K2ScInO4 (potassium scandium indium oxide) in P2/m by DFT (PBEsol) => average electron effective mass 0.36 m_0
AgCuSnTe3 in P21/m by r2SCAN meta-GGA => a-axis lattice constant 8.382 Å, lattice parameter b 4.315 Å, lattice parameter c 8.863 Å
Hf2PSe2 in R-3m, molybdenum replacing hafnium, 1-in-14 replacement by HSE06+D3(BJ) => electronic DOS in a window of about ±0.4 eV centered on the Fermi energy 0.220 states/eV per atom
Au-Ag-Sn compound AuAg2Sn in P4/mmm by LDA (VWN) => electronic DOS in a window of about ±0.4 eV centered on the Fermi energy 0.318 states/eV per atom